compound & case & functional & remark & ¹⁷O quadrupole coupling C_Q (eQV_zz/h) [MHz] \\
\hline
amorphous InGaZnO4 & O atom (bonded to 1 In, 2 Ga and 1 Zn; 3.75 Å from the defect) at interstitial H (charge -1; as a hydroxyl; nearest metals Ga at 2.5 Å, Ga at 2.7 Å, In at 2.8 Å, Ga at 3.2 Å and Zn at 3.2 Å) & LAK on r2SCAN geometries & such values missed their lab check; a learned potential made the glass; it may ionize in a larger cell; metals trap two of the electrons, and in HSE06 such forms are almost never as stable as charge +1; includes a lasting rearrangement of the glass & 3.07 \\
amorphous In-Zn mixed oxide with a molar In-to-Zn ratio of 1:3 & O atom (bonded to 1 In and 3 Zn; 3.61 Å from the defect) at an O vacancy holding two H (charge +2; as one H on metal and a hydroxyl; the missing O was bonded to 1 In and 3 Zn; nearest metals Zn at 1.9 Å, Zn at 1.9 Å, In at 2.4 Å, Zn at 2.5 Å and Zn at 3.0 Å) & LAK on r2SCAN geometries & such values missed their lab check; a learned potential made the glass & -1.73 \\
amorphous In2O3 & O atom (bonded to 4 In at 2.07 to 2.36 Å), quenched sample no. 2, free of defects & LAK on r2SCAN geometries & such values missed their lab check; a learned potential made the glass & 2.66 \\
amorphous In-Ga-Zn oxide (In:Ga:Zn = 2:1:1) & O atom (bonded to 3 In and 1 Zn; 3.87 Å from the defect) at an O vacancy (charge 0; the missing O was bonded to 2 In, 1 Ga and 1 Zn; nearest metals Zn at 1.4 Å, In at 2.3 Å, In at 2.4 Å, Ga at 2.4 Å and Zn at 3.5 Å) & HSE06 on r2SCAN geometries & such values missed their lab check; a learned potential made the glass; it may ionize in a larger cell & 2.42 \\
amorphous In-Ga-Zn oxide (In:Ga:Zn = 1:3:2) & O atom (bonded to 3 Ga; 2.40 Å from the defect) at an O vacancy holding one H (charge +1; as H on metal; the missing O was bonded to 2 In and 1 Ga; nearest metals Ga at 1.8 Å, In at 2.1 Å, In at 2.2 Å, Ga at 3.1 Å and Ga at 3.2 Å) & HSE06 on r2SCAN geometries & such values missed their lab check; a learned potential made the glass & 4.29 \\
amorphous InGaZnO_x (In/Ga/Zn molar ratio 3/1/2) & O atom (bonded to 2 In and 1 Zn; 3.20 Å from the defect) at an O vacancy (charge 0; the missing O was bonded to 4 In; nearest metals In at 1.7 Å, In at 2.1 Å, In at 2.2 Å, In at 2.4 Å and Ga at 3.4 Å) & HSE06 on r2SCAN geometries & such values missed their lab check; a learned potential made the glass; includes a lasting rearrangement of the glass & 5.87 \\
amorphous In-Ga-Zn oxide (In:Ga:Zn = 2:2:1) & O atom (bonded to 4 In; to 4 In and 1 Ga without the defect; 2.98 Å from the defect) at interstitial H (charge -1; as a hydroxyl; nearest metals Zn at 2.6 Å, In at 2.7 Å, In at 2.8 Å, In at 3.0 Å and Ga at 3.2 Å) & LAK on r2SCAN geometries & such values missed their lab check; a learned potential made the glass; metals trap two of the electrons, and in HSE06 such forms are almost never as stable as charge +1; includes a lasting rearrangement of the glass & 4.64 \\
amorphous In-Ga-Zn oxide (In:Ga:Zn = 5:1:3) & O atom (bonded to 2 In and 1 Zn; 3.30 Å from the defect) at interstitial H (charge +1; as a hydroxyl; nearest metals In at 2.6 Å, Zn at 2.6 Å, In at 2.6 Å, In at 2.6 Å and In at 2.7 Å) & HSE06 on r2SCAN geometries & such values missed their lab check; a learned potential made the glass & 4.29 \\
amorphous InGaZnO_x (In/Ga/Zn molar ratio 1/4/1) & O atom (bonded to 2 Ga and 1 Zn at 1.83 to 2.07 Å), quenched sample no. 1, free of defects & r2SCAN with semicore states & such values missed their lab check; a learned potential made the glass & 4.78 \\
amorphous InGaZnO_x (In/Ga/Zn molar ratio 4/2/3) & O atom (bonded to 2 In and 1 Ga at 1.86 to 2.13 Å), quenched sample no. 5, free of defects & LAK on r2SCAN geometries & such values missed their lab check; a learned potential made the glass & 4.54 \\
amorphous In-Zn mixed oxide with a molar In-to-Zn ratio of 1:1 & O atom (bonded to 2 In and 2 Zn at 1.90 to 2.29 Å), quenched sample no. 2, free of defects & HSE06 on r2SCAN geometries & such values missed their lab check; a learned potential made the glass & 2.84 \\
amorphous InGaZnO_x (In/Ga/Zn molar ratio 2/1/2) & O atom (bonded to 2 In, 1 Ga and 1 Zn at 1.85 to 2.31 Å), quenched sample no. 2, free of defects & LAK on r2SCAN geometries & such values missed their lab check; a learned potential made the glass & 2.68 \\